* Si(100)-(2×1), with one H on each dimer atom, after 6.8 exchanges per nm² of H for F, one impact of a neutral 25 eV Ar atom, incident along the normal, aimed at a point 0.1 Å from the highest Si atom, on a line that passes 0.59 Å from F 1.5 Å above the top and 0.10 Å from Si at the top, slab at 0 K, at the moment of the greatest force on the projectile: r2SCAN (remark: not checked against measurements; one trajectory, not a mean) potential energy (relative to the slab at rest and the projectile far away) 8.52 eV